Calculated properties

Task: estimate the HSE result for selenium replacing arsenic (site 2 of 4) in Ga8P3As4Sb (space group Pm) (1 in 8).
Answer: calculated largest Eg near the Fermi energy 0.732 eV and calculated HOMO-LUMO gap 0.000 eV

Task: estimate the HSE result for ReCs3O4 (space group Imm2).
Answer: E_f -1.61 eV per atom

Q: What does GGA-PBEsol give for mercury replacing silver (site 2 of 2) in Ag2ScNaCl6 (space group R3) (1 in 8)?
A: The substitution energy E_sub is 0.76 eV.

Q: What does HSE give for neutral zinc on the bismuth site in Bi2ZnPd9 (space group P4/mmm) (24-atom cell, from the pure elements) (remark: doubtful: it includes the strain energy of another functional's geometry)?
A: The formation energy is 0.53 eV.